Calculated properties

| Crystal | Symmetry | Case | Theory | Calculated Eg [eV] | lab value |
|---|---|---|---|---|---|
| ilmenite LN | - | +2.25% [11̄00] uniaxial strain, lateral dimensions fixed | PBEsol | 3.88 | unstrained LiNbO3 (R3c): optical gap = 3.8 eV (single crystal, onset of fundamental absorption, approximate) |
| tetragonal Nb₅CoZn₄ | P4/mmm | - | PBEsol | 0.00 | - |
| orthorhombic BaFeN₃ | Pmc2₁ | - | mBEEF | 0.00 | - |
| orthorhombic ThTlLiSe₃ | Cmcm | - | HSE06 | 2.80 | - |
| BaSnO2Br2 | P4mm | - | PBEsol | 0.00 | - |
| trigonal AgHg₂LaBi₂ | P3̄m1 | - | WC | 0.00 | - |
| L12 PtNi₃ | - | strained +2.4% in shear between [110] and [001] | r2SCAN | 0.00 | - |
| orthorhombic B₃P₂As | Pmm2 | - | evGW@r2SCAN | 1.99 | - |